| Compound | Space group | System | Functional | Remark | Result | experiment |
|---|---|---|---|---|---|---|
| Fe2Ti4Ge5 | Ibam | - | GGA-PBE | - | lattice constant a 7.902 Å; lattice constant b 16.38 Å; lattice constant c 5.068 Å | - |
| PbCdSSe | R3m | under uniaxial strain of +2% in the [0001] direction | GGA-PBEsol | - | lattice constant a 4.044 Å; lattice constant c 20.33 Å; density 7.448 g/cm³; mean distance to the nearest neighbour 2.817 Å; shortest distance from Se to its first shell of neighbours 2.847 Å; longest distance from Se to its first shell of neighbours 3.011 Å | - |
| SrPtSb | P-6m2 | +0.75% (0001) biaxial strain | GGA-PBEsol | - | lattice constant a 4.545 Å; lattice constant c 4.395 Å; density 8.543 g/cm³; mean distance to the nearest neighbour 2.890 Å; shortest distance from Pt to its first shell of neighbours 2.624 Å; longest distance from Pt to its first shell of neighbours 2.624 Å | unstrained SrPtSb (ordered AlB2 type, P-6m2): a = 4.504, c = 4.507 Å |
| Pb3Si5 | Amm2 | - | GGA-PBEsol | - | lattice constant a 3.947 Å; lattice constant b 8.609 Å; lattice constant c 12.46 Å; density 5.979 g/cm³; mean distance to the nearest neighbour 2.481 Å | - |
| HfPt3Si4 | Pm | under uniaxial strain of +2.4% in the [100] direction | r²SCAN | - | lattice constant a 5.800 Å; lattice constant b 3.609 Å; lattice constant c 6.170 Å; density 11.27 g/cm³; mean distance to the nearest neighbour 2.470 Å; shortest distance from Si to its first shell of neighbours 2.415 Å | - |
| RuFeTe2Se2 | P2/m | +1.5% (100) biaxial strain | GGA-PBE | doubtful | lattice constant a 5.079 Å; lattice constant b 3.903 Å; lattice constant c 6.233 Å; density 7.672 g/cm³; mean distance to the nearest neighbour 2.496 Å; shortest distance from Fe to its first shell of neighbours 2.450 Å | - |
| YSc2Ga2N5 | Imm2 | - | r²SCAN | - | lattice constant a 3.157 Å; lattice constant b 4.586 Å; lattice constant c 15.77 Å; density 5.650 g/cm³; mean distance to the nearest neighbour 2.177 Å; shortest distance from Y to its first shell of neighbours 2.290 Å | - |
| MnFe2Pt4Ni5 | Pmm2 | -1% (100) biaxial strain | DFT-LDA | - | lattice constant a 3.665 Å; lattice constant b 3.604 Å; lattice constant c 10.87 Å; density 14.34 g/cm³; mean distance to the nearest neighbour 2.526 Å; shortest distance from Fe to its first shell of neighbours 2.518 Å | - |